When Y5Ti3N8 (space group R-3m, no. 166) is calculated with r2SCAN meta-GGA, the resistivity at 300 K of a square wire 8 nm wide in r2SCAN, with any correction for spin-orbit coupling is 57.2 μΩ cm, the Drude lifetime of the electrons at 300 K in r2SCAN, with any correction for spin-orbit coupling is 5.2 fs, the phonon-limited resistivity at 77 K by Ziman's formula in r2SCAN, with any correction for spin-orbit coupling is 5.68 μΩ cm, the plasma energy in r2SCAN, with any correction for spin-orbit coupling is 4.77 eV, the rise of the phonon-limited resistivity with temperature at 300 K is 0.401 % per K and the ratio of the highest to the lowest resistivity by direction in r2SCAN, with any correction for spin-orbit coupling is 1.15.